Simulation summary

Calculations on a Mg substitutional in c-Si (q = +1, S = 3/2, approximately T_d symmetry) with PBEsol on HSE06 geometries (remark: a mean over unlike nuclei or directions) yield a total spin population on the Mg atoms of 0.24 electrons and a total spin population on the Si atoms of 2.76 electrons.